Simulation summary

Crystal  Space group  System  Method  Remark  Result
ordered Ga0.4Al0.6As  C2  -  PBE+D3  -  calculated band gap 1.40 eV
Cu2Co3Pt  Cmmm  -  revPBE  doubtful: it includes the strain energy of another functional's geometry  formation energy 0.22 eV/atom
AlBN2  P3m1  -  PBE+D3(BJ)  -  volume 8.9 Å³/atom
Pb7S5Te2  C2/m  +1.5% uniaxial strain along [010]  PBEsol  -  longest distance from S to its first shell of neighbours 3.069 Å; mean transverse strain -0.491 %
ordered Hf0.5Zr0.5Se2  -  2D slab, -2.4% in-plane uniaxial strain perpendicular to the shortest lattice vector  HSEsol  -  electron affinity 5.07 eV
MnCoSn2O6  R3  -  PBEsol  -  calculated band gap 0.00 eV
Sc2Ti2O7  Fd-3m  -  MACE-MPA-0 (machine-learned potential)  -  shear modulus (Hill average) 96.86 GPa; Young's modulus (Hill average) 248.7 GPa; elastic constant C11 367.5 GPa; elastic constant C12 104.1 GPa; elastic constant C44 78.71 GPa; Poisson's ratio (Hill average) 0.284
FeCoNi2B4  Pmm2  ordering with Pmm2 symmetry, 40% of pairs unlike  MACE-MPA-0 (machine-learned potential)  -  volume 7.9 Å³/atom